Calculated properties

[r²SCAN] Ti6GeSi2 (space group No. 189): volume = 15.9 Å³/atom
[r²SCAN] BaRu4As12 (space group Im-3): volume = 18.6 Å³/atom
[r2SCAN+rVV10] MgI2·2H2O (space group C2/m): volume = 17.2 Å³/atom
[r2SCAN+rVV10] Y5ZrSb6 (space group C2/m): volume = 28.5 Å³/atom